First-principles data

We ran RPBE on an individual nickel atom adsorbed on the (0001) surface of cobalt under an equibiaxial compressive strain of 1.5% and found that its shortest distance to an Co atom at the transition state of the lowest-barrier hop is 2.27 angstrom, its height above the topmost atom of the clean surface at the saddle point of the lowest-barrier hop is 1.82 angstrom, its atoms-in-molecules (AIM) charge at the saddle point of the minimum-barrier hop is -0.02 e and its absolute Hirshfeld spin moment of the adatom at the saddle point of the easiest hop is 0.93 Bohr magnetons.

We ran RPBE on volume diffusion of cobalt in iridium (remark: the same calculation in r2SCAN missed its lab check) and found that its Q = E_f + Em (E_f = 0 if no defect must form) is 3.81 eV.

When a H interstitial defect in argutite (GeO2) (charge +1, no free-carrier scattering, 1e20 defects/cm³, averaged over directions) is calculated with HSE06 (partly with r²SCAN force constants) + T-matrix and Boltzmann transport (remark: the same calculation in r2SCAN missed its lab check on dopants that give free carriers; the defect's scattering is probably a little low), the lattice thermal conductivity at 300 K with a boundary scattering length of 20 nm is 14.3 W m⁻¹ K⁻¹, the lattice thermal conductivity at 300 K with a boundary scattering length of 100 nm is 25.5 W m⁻¹ K⁻¹ and the lattice thermal conductivity at 300 K with a boundary scattering length of 1000 nm is 39.0 W m⁻¹ K⁻¹.

We ran r2SCAN meta-GGA on an O atom (bonded to 1 In, 2 Ga and 1 Zn; 2.77 Å from the defect) at interstitial H (charge -1; as H on metal; nearest metals Zn at 1.6 Å, In at 2.0 Å, In at 2.7 Å, Ga at 3.1 Å and In at 3.4 Å) in amorphous In-Ga-Zn oxide (In:Ga:Zn = 3:1:1) (remark: such values missed their lab check; a learned potential made the glass; usually not the lowest form at this charge) and found that its C_Q (e²qQ/h) of ¹⁷O is 2.94 MHz and its electric field gradient asymmetry parameter is 0.89.

We ran HSE06-D3(BJ)//r²SCAN+rVV10 on the reaction H* + H* → H2(g) (recombinative desorption) at two bonded surface atoms (In-H and N-H) on otherwise clean GaN(10-10) surface (1.32 nm² cell) (remark: not checked against measurements) and found that its reaction energy to the separated products is 2.40 eV.

When an O atom (neighbours Ga at 1.92 Å (which has 4 O), In at 2.21 Å (5 O), In at 2.32 Å (5 O), In at 2.48 Å (6 O); 3.15 Å from the defect) at an O vacancy holding one H (charge +1; as H on metal; the missing O was bonded to 2 In and 2 Ga; nearest metals Ga at 1.9 Å, In at 2.3 Å, Ga at 2.4 Å, In at 2.5 Å and Ga at 3.4 Å) in amorphous In-Ga oxide (In:Ga = 3:1) is calculated with LAK ΔSCF on r²SCAN geometries (remark: not checked against measurements; a learned potential made the glass; the structure isn't a minimum in HSE06; includes a lasting rearrangement of the glass; without the cell's charged background, about 0.2 eV higher per unit of positive charge), the ΔEB(O 1s) with respect to the pristine-film O average is 0.87 eV.

We ran r²SCAN+rVV10 on a vacant O site near the interface of SiO2 on the (001) surface of Si0.75Ge0.25 strained to Si (5.7 Å into the amorphous SiO2 from interface 1, total charge 0, reaction: Si-Si + HF → Si-F + H-Si) (remark: one path at one site in one model; not checked against measurements) and found that its transition-state energy relative to the isolated neutral site and gas-phase HF is 1.03 eV and its final-state energy relative to the isolated neutral site and gas-phase HF is -2.69 eV.

We ran RPBE on r²SCAN geometries on Pd on Rh's site in RhSi (Pnma) (rich limits set by the pure elements or spontaneous vacancies, ignoring other compounds) (remark: not checked against measurements) and found that its solution energy of Pd under Rh-rich conditions, relative to bulk Pd is 0.48 eV and its solution energy of Pd under Si-rich conditions, relative to bulk Pd is -1.10 eV.

We ran r²SCAN+rVV10 on wurtzite-structure ZnS with 4.17% of its cation sites occupied by Cd (stress-free, one quasi-random Zn46Cd2S48 cell, lowest unconstrained path found for polarization reversal in 48 formula units) (remark: not checked against measurements) and found that its ΔEsw (switching barrier) is 85.6 meV per formula unit.

We ran PBEsol on HSE06 geometries on a defect pair of Hf on the Si site and C on the Si site in alpha-quartz O2Si (charge +1, spin 1/2, about C1 symmetry, nucleus: O with 2 Si at 1.60 to 1.62 Å, 2.52 Å from the atom with the most spin) and found that its ¹⁷O Fermi contact term is -0.66 MHz, its ¹⁷O dipolar hyperfine coupling T (A∥ = a_iso + 2T) is -19.4 MHz, its ¹⁷O quadrupole coupling constant is -4.21 MHz and its site spin magnetisation (Voronoi-cell integration) is 0.115 electrons.

When an O atom (bonded to 4 Zn; 3.35 Å from the defect) at an O vacancy holding one H (charge +1; as H on metal; the missing O was bonded to 1 Ga and 2 Zn; nearest metals Zn at 1.8 Å, Ga at 1.8 Å, Ga at 2.8 Å, Zn at 2.9 Å and Zn at 3.4 Å) in amorphous phase of In-Ga-Zn-O with 1:3:6 cation stoichiometry is calculated with LAK on r²SCAN geometries (remark: such values missed their lab check; a learned potential made the glass; the sign means little, as η is near 1), the C_Q (e²qQ/h) of ¹⁷O is -3.08 MHz.

When an isolated Co atom adsorbed on Pt(111) covered by two pseudomorphic Ag overlayers is calculated with DFT (PBEsol) (remark: the added element's arrangement is assumed), the shortest distance to an Ag atom at the transition state of the lowest-barrier hop is 2.47 angstrom, the height above the topmost atom of the clean surface at the saddle point of the lowest-barrier hop is 1.87 angstrom, the atoms-in-molecules (AIM) charge at the saddle point of the minimum-barrier hop is 0.25 e and the absolute Hirshfeld spin moment of the adatom at the saddle point of the easiest hop is 2.14 Bohr magnetons.

We ran ωB97X-D3(BJ) on the gas-phase conversion of Si(NH2)3(OCH3) to Si(NH2)4 via protonolysis by NH3 with release of CH3OH and found that its S(TS) − S(separated reactants) at 298 K and 1 bar on the singlet spin surface is -172.5 J/(mol K) and its ΔZPE‡ (singlet, relative to separated reactants) is 3.1 kJ/mol.

When the oxygen-transfer redox reaction RuCl2(CO)2(g) + N2O(g) → RuOCl2(CO)2(g) + N2(g) is calculated with ωB97M-V//ωB97X-D3(BJ) (remark: this method missed its lab check on transition metals' reaction enthalpies; spin-contaminated; a ground state's spin is unsure), the ΔHr(T = 298 K) is -83.1 kJ/mol, the reaction Gibbs free energy (T = 100 °C, p = 1 bar) is -84.0 kJ/mol, the reaction Gibbs free energy (T = 200 °C, p = 1 bar) is -84.5 kJ/mol, the reaction Gibbs free energy (T = 300 °C, p = 1 bar) is -85.2 kJ/mol and the reaction Gibbs free energy (T = 400 °C, p = 1 bar) is -85.9 kJ/mol.

When rhombohedral InGaZnO4 (R3m) with Re substituting for 11.1% of the Ga (1.4×10²¹ dopants per cm³) (crystal with Ga and Zn in separate layers, periodic array of neutral dopants, at the undoped r2SCAN lattice, a competing form, site symmetry m) is calculated with r2SCAN meta-GGA (remark: not checked against measurements), the energy relative to the preferred form with site symmetry m is 0.10 eV, the mean NN distance dNN of Re is 2.050 angstrom, the d_min(Re–NN) is 1.985 angstrom, the longest bond distance from Re to its first coordination shell is 2.103 angstrom, the displacement Δr of Re relative to the host lattice site is 0.19 angstrom and the total magnetic moment per dopant is 3.93 Bohr magnetons.

We ran DD-RSH-CAM on Mn on the Ti site in tetragonal perovskite BaO3Ti (remark: the perfect host is probably unstable at 0 K) and found that its shortest Mn–O bond length, q = +1 is 1.79 angstrom, its displacement of Mn from the lattice site in charge state +1 is 0.15 angstrom, its shortest Mn–O bond length, q = 0 is 1.81 angstrom, its displacement of Mn from the lattice site in charge state 0 is 0.09 angstrom, its shortest Mn–O bond length, q = -1 is 1.96 angstrom and its displacement of Mn from the lattice site in charge state -1 is 0.09 angstrom.

When (CH3)3CNH2/Ru(0001) with 1.3 preadsorbed C6H5C2H5 per nm² (1.59 nm² cell, PhEt: ethylbenzene) is calculated with r²SCAN+rVV10//rev-vdW-DF2 (remark: the same calculation in rev-vdW-DF2 missed its lab check on clean surfaces; the clean surface's cell may differ in width), the ΔE_ads relative to the clean surface (positive = weaker adsorption) is 0.28 eV.

When Al on the Ti site in rutile (O2Ti) (net spin 1 μB at charge 0 and 0 μB at charge -1) is calculated with HSE06 + one-dimensional multiphonon theory (remark: depends on the cell's size; other routes probably dominate; such values missed their lab check badly, and real capture can be far faster), the electron capture cross section by direct multiphonon emission at 300 K for the defect in charge state 0 is 1e-24 cm², the electron capture cross section by direct multiphonon emission at 450 K for the defect in charge state 0 is 8.5e-24 cm² and the nonradiative electron capture coefficient at 300 K, direct multiphonon emission, for a center initially in charge state 0 is 1.2e-17 cm³/s.

When Cr on the In site in c-In2O3 (charge +2, spin 1/2, on the In site with 6 O at a mean 2.19 Å, about C2 symmetry, nucleus: In with 6 O at 2.16 to 2.33 Å, 3.73 Å from the atom with the most spin, mean of 2 alike) is calculated with HSE06 hybrid DFT, the e²Qq/h of ¹¹⁵In is 181 MHz, the asymmetry parameter η is 0.49, the site spin magnetisation (Voronoi-cell integration) is 0.001 electrons and the spin-up minus spin-down s occupation in the atom's PAW sphere is 0.001 electrons.

We ran r²SCAN+rVV10 on the etch step (*N)2(*NH)Si(OH) + HCl(g) → (*N)2(*NH)SiCl + H2O(g) (HCl replacing OH) on β-Si3N4(0001) with 6.0 NH2 and 6.0 NH per nm² (1.50 nm² cell) (remark: this method missed its lab check on barriers; a higher saddle may lie on the way) and found that its TS energy relative to isolated reactants is 1.41 eV and its reverse barrier from the adsorbed products is 1.60 eV.

When one Br atom on a free-standing graphene sheet with a 21.8° pentagon–heptagon tilt boundary is calculated with rev-vdW-DF2 on r²SCAN+rVV10 geometries (remark: r2SCAN+rVV10 missed the one such barrier measured; bonds of the sheet break open; partly strain, at r2SCAN+rVV10's lattice constant), the ETS for permeation (relative to the free atom) is 9.18 eV, the energy of the penetration transition state referenced to ½ Br2 is 10.42 eV and the transition-state energy for passing through, relative to an adatom on the pristine sheet is 10.04 eV.

We ran r2SCAN meta-GGA on In on Hf's site next to interstitial Cu in monoclinic HfO2 (P21/c) (charge 0) (remark: such values missed their lab check, which had only other elements) and found that its Hf 4f XPS binding energy shift from the pristine host (initial-state approximation, one atom 3.0 Å away from the defect center) is -0.01 eV, its Hf 4f XPS binding energy shift from the pristine host (initial-state approximation, one atom 3.2 Å away from the defect center) is -0.06 eV, its Hf 4f XPS binding energy shift from the pristine host (initial-state approximation, one atom 3.4 Å away from the defect center) is 0.04 eV and its Hf 4f XPS binding energy shift from the pristine host (initial-state approximation, one atom 3.7 Å away from the defect center) is 0.10 eV.

We ran r2SCAN meta-GGA on ZnO (hexagonal, P63mc) with 6.25% Hf occupancy on the Zn site (2.6×10²¹ cm⁻³) (periodic array of neutral dopants, at the undoped r2SCAN lattice, site symmetry 3m) (remark: not checked against measurements; another form is close in energy, and other methods may prefer it) and found that its SOC-induced change in EF − E_CBM (undoped host, rigid-band approximation, same electron concentration) is 0.001 eV.

We ran optB88-vdW//rev-vdW-DF2 on Mo(acac)2(a) + O(a) = Mo(acac)(a) + CH3C(O)2CHC(CH3)O(a) on Mo(111) (acac: acetylacetonate) (remark: this method puts whole depositions too far uphill) and found that its reaction energy at infinite separation of the adsorbed species is 0.54 eV.

We ran r2SCAN meta-GGA on Rh diffusion via vacancies in CTa2 (P-3m1) (on Ta's site, paired with a vacancy of Ta, rich limits set by the pure elements or spontaneous vacancies, ignoring other compounds) (remark: this method missed its lab check; diffusion in real samples may be far faster) and found that its activation energy of diffusion with equilibrium vacancies, Ta-rich is 8.02 eV and its activation energy of diffusion with equilibrium vacancies, C-rich is 6.93 eV.

When the reaction PH3(g) → PH2* + H* (dissociative adsorption; PH2 goes to the In atom and H to the As atom) at a threefold atom at the trench's edge and the dimer atom that it bears (bare In and bare As) on clean InAs(001)-β2(2×4) (2.96 nm² cell) is calculated with r²SCAN+rVV10, the ZPE contribution to the surface reaction barrier Ea, referenced to the adsorbed reactant is -0.10 eV, the ZPE correction to the apparent activation barrier, measured from the separated reactants is -0.04 eV, the change in zero-point energy on adsorption, before reaction is 0.06 eV and the ZPE(product) − ZPE(separated reactants) is 0.02 eV.

We ran r2SCAN meta-GGA on Ti on Si's site with added H near the interface of HfO2/SiO2 on Si0.75Ge0.25(001) strained to Si (3.2 Å into the Si0.75Ge0.25 from interface 1, the upper (001) face of Si0.75Ge0.25 against SiO2) (remark: one site in one model; the passivant doesn't stay bonded at the defect; includes a wider rearrangement of the stack; not checked against measurements) and found that its H binding energy at fixed charge state q = 0 (free-atom reference, positive = bound) is 2.13 eV and its binding energy with respect to free atomic hydrogen (positive if favorable) for a Fermi level at the Si0.75Ge0.25 valence band edge is 2.33 eV.

When a Ga atom (bonded to 4 O; 2.75 Å from the defect) at interstitial H (charge +1; as a hydroxyl; nearest metals Zn at 2.3 Å, Ga at 2.4 Å, Zn at 2.5 Å, Ga at 2.7 Å and Ga at 3.2 Å) in amorphous Ga-Zn oxide (Ga:Zn = 2:1) is calculated with HSE06 on r²SCAN geometries (remark: such values missed their lab check; a learned potential made the glass; includes a lasting rearrangement of the glass), the gallium-71 quadrupolar coupling C_Q is -17.9 MHz.

We ran DD-PBE0 on HSE06 geometries on a substitutional Na dopant in cubic diamond (C) (charge -1, spin 1, about C2v symmetry, nucleus: C with 4 C at 1.52 to 1.54 Å, 3.65 Å from the atom with the most spin, mean of 6 alike) and found that its isotropic ¹³C hyperfine coupling constant is 4.85 MHz, its ¹³C anisotropic hyperfine parameter b (A∥ = a + 2b) is 0.84 MHz and its site spin magnetisation (Voronoi-cell integration) is 0.011 electrons.

We ran HSE06 hybrid DFT on a defect pair of an O interstitial defect and Ga on the Si site in 4H-CSi (P63mc) (4H polytype, charge 0, spin 1/2, on the quasi-cubic site of Si, about Cs symmetry, nucleus: Si with 4 C at 1.81 to 1.88 Å, 1.81 Å from the atom with the most spin, mean of 2 alike) (remark: the isotropic part lacks core polarization) and found that its smallest-magnitude principal value of the ²⁹Si hyperfine tensor is 31.1 MHz, its ²⁹Si hyperfine parameter A2 (principal values ordered by magnitude) is 32.2 MHz and its largest-magnitude principal component of A(²⁹Si) is 34.3 MHz.

We ran ωB97M-V/C-PCM//B3LYP-D4 on the aqueous cleavage of the Ga-O bond of Ga(OH)2(H2O)-OSn(OH)3 (a cluster model of an oxide of In, Ga, Zn or Sn, such as IGZO or ITO) by H2O2 (keeping its O-O bond) (3 further explicit waters, etchant at 1 mol/L, an alternative to the lowest path found, direct path with no adduct) (remark: this method missed its lab check; the metal has fewer neighbors than in many solids, so may react far more easily than its film; the metal may hold too few waters; ωB97M-V's barriers on metals are below measured ones; forms with a further bridge, which can be much lower, were left out) and found that its ΔG‡ at 25 °C (maximum rise in G from the reactants or any prior minimum) is 60.0 kJ/mol.

We ran optB88-vdW//rev-vdW-DF2 on C2H5* on hfac-precovered Rh(111) (1.3 hfac/nm²) (1.57 nm² cell, hfac: hexafluoroacetylacetonate) (remark: the same calculation in rev-vdW-DF2 missed its lab check on clean surfaces) and found that its formation energy with CH4(g) and H2(g) as reference states is 0.69 eV.